Calculated properties

formula & system & theory & remark & substitution energy [eV] \\
\hline
SC16 GaAs & substitutional Te on the Ga site, substitution level 1/32 & DFT (PBEsol) & doubtful & 1.63 \\